Relaxed structures from a DFT study of the reaction Al* + SnCl4(g) → [1 Sn in Al's place, with 1 Cl adsorbed]* + AlCl3(g) at a top Al atom (originally bonded to 3 O) on bare α-Al2O3(0001)

They can include metastable forms and reference structures, such as a clean host or a free molecule. Learned potentials proposed many of the starting structures, and made any amorphous part.

A slab (Al55ClO84Sn), relaxed in r2SCAN+rVV10 with the first 35 atoms held:
141
Lattice="12.5758 0 0 -6.2879 10.891 0 0 0 27.5" pbc="T T F"
Al 0.001 0 6
Al 8.085 1.556 6
Al 3.594 3.112 6
Al -0.897 4.668 6
Al 7.187 6.224 6
Al 2.696 7.78 6
Al -1.796 9.335 6
O 11.002 0.59 6.137
O 1.299 1.069 6.137
O 3.871 1.453 6.137
O 6.511 2.146 6.137
O 9.383 2.625 6.137
O -0.621 3.009 6.137
O 2.019 3.702 6.137
O 4.892 4.181 6.137
O 7.464 4.565 6.137
O -2.472 5.258 6.137
O 0.401 5.737 6.137
O 2.972 6.121 6.137
O 5.612 6.814 6.137
O -4.091 7.293 6.137
O -1.519 7.677 6.137
O 1.121 8.369 6.137
O 3.994 8.848 6.137
O 6.565 9.233 6.137
O -3.37 9.925 6.137
O -0.498 10.404 6.137
O 2.074 10.789 6.137
Al 5.391 1.038 7.002
Al 0.899 2.594 7.002
Al 8.984 4.149 7.002
Al 4.492 5.705 7.002
Al 0.001 7.261 7.002
Al -4.491 8.817 7.002
Al 3.594 10.373 7.002
Al 2.696 0.519 7.283
Al 10.78 2.076 7.284
Al 6.29 3.63 7.284
Al 1.797 5.187 7.283
Al -2.695 6.741 7.284
Al 5.39 8.298 7.283
Al 0.899 9.854 7.283
O 4.278 0.063 8.28
O 6.793 0.561 8.281
O 9.595 0.931 8.278
O -0.215 1.618 8.281
O 2.3 2.117 8.28
O 5.102 2.49 8.281
O 7.869 3.176 8.283
O 10.384 3.671 8.283
O 0.611 4.046 8.281
O 3.378 4.73 8.281
O 5.891 5.229 8.278
O 8.698 5.601 8.283
O -1.111 6.287 8.278
O 1.403 6.785 8.281
O 4.204 7.157 8.281
O 6.972 7.841 8.281
O -3.089 8.34 8.281
O -0.287 8.713 8.281
O 2.481 9.397 8.281
O 4.996 9.896 8.281
O -4.778 10.268 8.28
Al 0.001 0 9.174
Al 8.089 1.56 9.167
Al 3.593 3.112 9.174
Al -0.902 4.67 9.168
Al 7.188 6.219 9.168
Al 2.696 7.779 9.176
Al -1.795 9.336 9.175
Al 5.391 1.037 9.583
Al 0.9 2.593 9.583
Al 8.984 4.15 9.62
Al 4.489 5.707 9.581
Al 0.004 7.263 9.581
Al -4.49 8.817 9.582
Al 3.594 10.369 9.581
O 8.376 0.101 10.478
O 11.171 0.475 10.478
O 1.114 0.974 10.475
O 3.881 1.662 10.475
O 6.685 2.036 10.476
O 9.198 2.518 10.476
O -0.612 3.216 10.476
O 2.194 3.591 10.475
O 4.708 4.092 10.478
O 7.464 4.78 10.476
O -2.286 5.15 10.477
O 0.218 5.647 10.478
O 2.982 6.329 10.476
O 5.781 6.7 10.478
O 8.302 7.197 10.476
O -1.504 7.881 10.478
O 1.296 8.257 10.476
O 3.809 8.753 10.476
O 6.575 9.44 10.475
O -3.195 9.812 10.475
O -0.681 10.309 10.475
Al 2.696 0.519 11.475
Al 10.775 2.071 11.459
Al 6.288 3.637 11.459
Al 1.801 5.189 11.475
Al -2.688 6.74 11.459
Al 5.386 8.3 11.474
Al 0.899 9.85 11.475
Al 8.09 1.55 11.737
Al -0.894 4.676 11.738
Al 7.179 6.223 11.738
Al 3.589 3.112 11.755
Al 2.696 7.78 11.759
Al -1.793 9.34 11.756
Al -6.285 10.887 11.756
O 6.966 0.443 12.612
O 9.6 1.156 12.639
O -0.399 1.518 12.616
O 2.467 2.005 12.619
O 5.109 2.7 12.616
O 7.637 3.038 12.635
O -1.956 3.539 12.635
O 0.626 4.255 12.612
O 3.2 4.64 12.621
O 6.083 5.113 12.64
O 8.694 5.871 12.635
O -1.308 6.18 12.639
O 1.571 6.673 12.622
O 4.216 7.359 12.622
O 6.783 7.75 12.612
O -2.91 8.23 12.616
O -0.275 8.914 12.621
O 2.3 9.307 12.622
O 5.163 9.786 12.621
O -4.765 10.469 12.619
O -2.191 10.865 12.619
Al 5.395 1.043 12.764
Al 0.892 2.595 12.763
Al 4.502 5.703 12.771
Al -0.006 7.255 12.769
Al -4.488 8.81 12.763
Al 3.592 10.382 12.77
Sn 8.984 4.149 13.445
Cl 8.985 4.15 15.739
